First-principles data

r2SCAN+U gives CsNpI₆ (No. 166) a mean Bader basin volume V_Bader of Cs of 43.1 Å^3, a mean Bader basin volume V_Bader of Np of 21.1 Å^3 and a mean Bader basin volume V_Bader of I of 53.9 Å^3. DFT-r2SCAN gives Fr4OsO6 (R-3c) a mean Bader basin volume V_Bader of Fr of 40.0 Å^3, a mean Bader basin volume V_Bader of Os of 8.8 Å^3 and a mean Bader basin volume V_Bader of O of 15.7 Å^3. DFT-r2SCAN predicts that Sr4O(SeO3)Se2 (Pm) has a mean Bader basin volume V_Bader of Sr of 19.6 Å^3, a mean Bader basin volume V_Bader of O of 17.1 Å^3 and a mean Bader basin volume V_Bader of Se of 32.3 Å^3. r2SCAN+rVV10 gives Rb₄Np₃S₁₀ (No. 139) a mean Bader basin volume V_Bader of Rb of 28.2 Å^3, a mean Bader basin volume V_Bader of Np of 17.7 Å^3 and a mean Bader basin volume V_Bader of S of 32.0 Å^3. r2SCAN+rVV10 predicts that Gd₂SiBr₂ (No. 164) has a mean Bader basin volume V_Bader of Gd of 18.5 Å^3, a mean Bader basin volume V_Bader of Si of 33.2 Å^3 and a mean Bader basin volume V_Bader of Br of 37.9 Å^3. r2SCAN+rVV10 gives Sr₂NpSe₄ (No. 55) a mean Bader basin volume V_Bader of Sr of 19.8 Å^3, a mean Bader basin volume V_Bader of Np of 20.6 Å^3 and a mean Bader basin volume V_Bader of Se of 37.0 Å^3. r2SCAN+rVV10 predicts that XeF₂ (No. 139) has a mean Bader basin volume V_Bader of Xe of 30.2 Å^3 and a mean Bader basin volume V_Bader of F of 15.1 Å^3. r2SCAN+U predicts that Ca₂InMoO₆ (No. 14) has a mean Bader basin volume V_Bader of Ca of 11.6 Å^3, a mean Bader basin volume V_Bader of In of 11.4 Å^3, a mean Bader basin volume V_Bader of Mo of 9.2 Å^3 and a mean Bader basin volume V_Bader of O of 13.3 Å^3. DFT-r2SCAN predicts that Co₁₃Pt₃ (No. 187) has a mean Bader basin volume V_Bader of Co of 10.5 Å^3 and a mean Bader basin volume V_Bader of Pt of 17.1 Å^3. r2SCAN+rVV10 predicts that C₁₅H₁₈O₃ (No. 5) has a mean Bader basin volume V_Bader of C of 8.8 Å^3, a mean Bader basin volume V_Bader of H of 6.2 Å^3 and a mean Bader basin volume V_Bader of O of 15.7 Å^3. r2SCAN+U predicts that RbK₂PuI₆ (No. 146) has a mean Bader basin volume V_Bader of Rb of 30.9 Å^3, a mean Bader basin volume V_Bader of K of 23.9 Å^3, a mean Bader basin volume V_Bader of Pu of 23.3 Å^3 and a mean Bader basin volume V_Bader of I of 59.6 Å^3. r2SCAN+rVV10 gives C₁₃H₁₂Br₂N₄OZn (No. 2) a mean Bader basin volume V_Bader of Zn of 11.8 Å^3, a mean Bader basin volume V_Bader of C of 9.5 Å^3, a mean Bader basin volume V_Bader of O of 17.9 Å^3, a mean Bader basin volume V_Bader of N of 13.1 Å^3, a mean Bader basin volume V_Bader of H of 5.8 Å^3 and a mean Bader basin volume V_Bader of Br of 41.5 Å^3. DFT-r2SCAN predicts that Ti₂RhIr₅ (No. 38) has a mean Bader basin volume V_Bader of Ti of 8.4 Å^3, a mean Bader basin volume V_Bader of Rh of 14.7 Å^3 and a mean Bader basin volume V_Bader of Ir of 16.5 Å^3. DFT-r2SCAN predicts that CrMn₄Co₁₀Ga₅ (No. 166) has a mean Bader basin volume V_Bader of Cr of 9.9 Å^3, a mean Bader basin volume V_Bader of Mn of 10.3 Å^3, a mean Bader basin volume V_Bader of Co of 12.1 Å^3 and a mean Bader basin volume V_Bader of Ga of 11.7 Å^3. DFT-r2SCAN predicts that La₂Pd₄AgGe₃ (No. 115) has a mean Bader basin volume V_Bader of La of 21.9 Å^3, a mean Bader basin volume V_Bader of Pd of 20.4 Å^3, a mean Bader basin volume V_Bader of Ag of 18.6 Å^3 and a mean Bader basin volume V_Bader of Ge of 18.2 Å^3. DFT-r2SCAN gives RbNa₂Cu₃As₂ (No. 166) a mean Bader basin volume V_Bader of Rb of 26.7 Å^3, a mean Bader basin volume V_Bader of Na of 10.2 Å^3, a mean Bader basin volume V_Bader of Cu of 18.8 Å^3 and a mean Bader basin volume V_Bader of As of 34.6 Å^3. DFT-r2SCAN gives V₆Mo₅Ni (No. 71) a mean Bader basin volume V_Bader of V of 10.6 Å^3, a mean Bader basin volume V_Bader of Mo of 17.6 Å^3 and a mean Bader basin volume V_Bader of Ni of 15.2 Å^3. DFT-r2SCAN predicts that Pt₅CuZn₆ (No. 10) has a mean Bader basin volume V_Bader of Pt of 18.5 Å^3, a mean Bader basin volume V_Bader of Cu of 12.2 Å^3 and a mean Bader basin volume V_Bader of Zn of 10.5 Å^3. r2SCAN+rVV10 gives Ba₄PuS₆ (No. 167) a mean Bader basin volume V_Bader of Ba of 27.5 Å^3, a mean Bader basin volume V_Bader of Pu of 18.2 Å^3 and a mean Bader basin volume V_Bader of S of 32.6 Å^3. DFT-r2SCAN predicts that Y₃RuPt₂ (No. 123) has a mean Bader basin volume V_Bader of Y of 14.3 Å^3, a mean Bader basin volume V_Bader of Ru of 25.7 Å^3 and a mean Bader basin volume V_Bader of Pt of 27.3 Å^3. r2SCAN+rVV10 gives Sr₂PaScAs₄ (No. 10) a mean Bader basin volume V_Bader of Sr of 19.4 Å^3, a mean Bader basin volume V_Bader of Pa of 21.2 Å^3, a mean Bader basin volume V_Bader of Sc of 11.9 Å^3 and a mean Bader basin volume V_Bader of As of 34.8 Å^3. r2SCAN+rVV10 gives KGdSiTe4 (P21) a mean Bader basin volume V_Bader of K of 23.1 Å^3, a mean Bader basin volume V_Bader of Gd of 19.3 Å^3, a mean Bader basin volume V_Bader of Si of 14.9 Å^3 and a mean Bader basin volume V_Bader of Te of 45.8 Å^3. DFT-r2SCAN gives Pt₃AlSi₅ (No. 15) a mean Bader basin volume V_Bader of Pt of 25.1 Å^3, a mean Bader basin volume V_Bader of Al of 5.5 Å^3 and a mean Bader basin volume V_Bader of Si of 12.6 Å^3. r2SCAN+rVV10 predicts that BiInSeS₂ (No. 11) has a mean Bader basin volume V_Bader of Bi of 22.9 Å^3, a mean Bader basin volume V_Bader of In of 16.0 Å^3, a mean Bader basin volume V_Bader of Se of 30.0 Å^3 and a mean Bader basin volume V_Bader of S of 30.7 Å^3. DFT-r2SCAN predicts that FeCo2 (I4/mmm) has a mean Bader basin volume V_Bader of Fe of 10.8 Å^3 and a mean Bader basin volume V_Bader of Co of 11.5 Å^3. DFT-r2SCAN gives Pt₂AuAl₂ (No. 127) a mean Bader basin volume V_Bader of Pt of 23.6 Å^3, a mean Bader basin volume V_Bader of Au of 19.4 Å^3 and a mean Bader basin volume V_Bader of Al of 5.2 Å^3. DFT-r2SCAN predicts that SmCoGa2 (Cmmm) has a mean Bader basin volume V_Bader of Sm of 19.2 Å^3, a mean Bader basin volume V_Bader of Co of 15.8 Å^3 and a mean Bader basin volume V_Bader of Ga of 19.6 Å^3. DFT-r2SCAN predicts that Ba₃Pd₂Au₂Ge₄ (No. 71) has a mean Bader basin volume V_Bader of Ba of 26.3 Å^3, a mean Bader basin volume V_Bader of Pd of 21.3 Å^3, a mean Bader basin volume V_Bader of Au of 30.2 Å^3 and a mean Bader basin volume V_Bader of Ge of 22.8 Å^3. r2SCAN+U+rVV10 gives MnVCl6 (P1) a mean Bader basin volume V_Bader of Mn of 9.6 Å^3, a mean Bader basin volume V_Bader of V of 9.2 Å^3 and a mean Bader basin volume V_Bader of Cl of 27.9 Å^3. DFT-r2SCAN predicts that BaSr₅Au₄ (No. 12) has a mean Bader basin volume V_Bader of Ba of 30.5 Å^3, a mean Bader basin volume V_Bader of Sr of 26.8 Å^3 and a mean Bader basin volume V_Bader of Au of 44.6 Å^3. DFT-r2SCAN predicts that CrNi₁₂Si₃ (No. 123) has a mean Bader basin volume V_Bader of Cr of 9.5 Å^3, a mean Bader basin volume V_Bader of Ni of 10.5 Å^3 and a mean Bader basin volume V_Bader of Si of 10.8 Å^3. DFT-r2SCAN gives Ba5Pt2Ag (I4/mcm) a mean Bader basin volume V_Bader of Ba of 33.8 Å^3, a mean Bader basin volume V_Bader of Pt of 37.0 Å^3 and a mean Bader basin volume V_Bader of Ag of 51.2 Å^3.